Computed values

Task: estimate the GGA-PBEsol result for Al₅Ni₂Ru₃ [P4/mmm].
Answer: calculated Eg 0.00 eV

Q: What does MGGAC give for ordered MgSe₀.₅Te₀.₅ [P4/mmm] (remark: doubtful)?
A: The hole effective mass (harmonic mean over directions) is 0.466 m0.

Task: estimate the PET-OMat-S (machine-learned potential) result for ZrCu₂P₂ [P3̄m1] (+1.5% uniaxial strain parallel to [0001]) (remark: without LO-TO splitting).
Answer: maximum zone-center phonon frequency (no LO-TO splitting) 322 cm⁻¹

Task: estimate the LDA (VWN) result for Mo₂HfC₂N [P3m1].
Answer: density of electronic states g(E) within roughly 0.2 eV on either side of the Fermi level 0.334 states/eV per atom

Task: estimate the HSE result for Hg₃TeS₂ [C2] (in the Cd₃TeS₂ lattice) (remark: without LO-TO splitting).
Answer: maximum zone-center phonon frequency (no LO-TO splitting) 336 cm⁻¹

Task: estimate the PBE0-1/3 result for As₂SSe₂ [R3̄m] ((0001) in-plane biaxial strain of -0.75%).
Answer: calculated Eg 1.71 eV
Experimentally, unstrained As2SSe2 (amorphous) has an optical gap of 1.94 eV.

Q: What does r²SCAN+rVV10 give for ordered ZnSe₀.₇₅Te₀.₂₅ [Pmm2] (+5.4% [100]/[001] shear strain)?
A: The strain energy is 3.304 meV per atom and the shearing stress is 0.827 GPa.

Q: What does PET-OMat-S (machine-learned potential) give for W₅Nb₄ [P3̄m1]?
A: The shear modulus (VRH average) is 72.19 GPa, the Hill-averaged Young's modulus is 196.3 GPa, the C11 is 323.6 GPa, the C12 is 182.6 GPa, the C13 is 190.9 GPa and the C33 is 320.2 GPa.

Task: estimate the PET-OMat-S (machine-learned potential) result for InNi₂ [Fd3̄m].
Answer: shear modulus (VRH average) 37.11 GPa, Hill-averaged Young's modulus 101.9 GPa, C11 172.3 GPa, C12 113.7 GPa, C44 43.47 GPa and ν (Hill average) 0.372

Q: What does HSE give for CuFr₅O₂Te [P4/mmm]?
A: The calculated minimum direct band gap is 1.480 eV.

Task: estimate the HSE result for MgRh2NiC [P4/mmm].
Answer: enthalpy of formation -0.38 eV per atom

Q: What does PBEsol+SOC give for AlCoIrTi [F4̄3m] (under 16 GPa pressure)?
A: The calculated Eg is 0.00 eV.

Q: What does SevenNet-l3i5 (machine-learned potential) give for BaAgOH [P4/nmm] (remark: doubtful: it relaxed to a cell whose proportions differ from the given one's by over 8%)?
A: The volume is 17.2 Å^3/atom.

Task: estimate the r²SCAN result for Ga₅InAs₆ [P3m1].
Answer: volume 23.7 Å^3/atom

Task: estimate the r²SCAN result for PdNiAuIn [Pmmm].
Answer: cell length a 3.785 Å, lattice parameter b 4.009 Å, length of lattice vector c 4.099 Å, volumetric mass density 12.73 g/cm3, average nearest-neighbor distance 2.757 Å and shortest Au–neighbor distance in the first coordination shell 2.757 Å

Q: What does MEAM (force field) give for L1₁-ordered CuPt (under 3 GPa pressure)?
A: The volume is 13.6 Å^3/atom.

Task: estimate the r²SCAN result for ZrKPO₅ [C2/c] (in the AgZrPO₅ lattice).
Answer: average nearest-neighbor distance 1.754 Å and average distance from the K site to its 3 nearest neighbors 2.463 Å

Q: What does rVV10 give for MgCaAsCl [R3̄m]?
A: The hole effective mass (harmonic mean over directions) is 0.479 m0, the shear modulus (VRH average) is 21.09 GPa, the Hill-averaged Young's modulus is 52.97 GPa, the C11 is 81.70 GPa and the C12 is 32.59 GPa.

Q: What does HSE give for ordered La₃N₂Te₀.₅S₀.₅ [C2/m]?
A: The volume is 21.6 Å^3/atom.

Task: estimate the r²SCAN result for TiAg₃F₇ [R3m] (+1% uniaxial strain parallel to [112̄0]).
Answer: volume 13.3 Å^3/atom

Q: What does HSE12 give for Hg₅CdTe₆ [P3m1] (+1.6% uniaxial strain parallel to [0001])?
A: The calculated minimum direct band gap is 0.283 eV.

Q: What does r²SCAN give for Cs2CdS2 [Ibam] (+1.6% biaxial strain in the (010) plane)?
A: The lowest q = 0 optical phonon frequency ν_opt (minus sign if imaginary) is 37.40 cm⁻¹, the mean electronic dielectric constant ε∞ is 3.732 and the static refractive index n(0) averaged over directions is 1.932.

Task: estimate the r²SCAN result for Sn₂Ru₃CoMn₂ [Fmmm].
Answer: volume 14.8 Å^3/atom

Task: estimate the PET-MAD-S 1.6 (machine-learned potential) result for In₃CuIrTi₃ [P6̄].
Answer: lowest q = 0 optical phonon frequency ν_opt (minus sign if imaginary) 80.41 cm⁻¹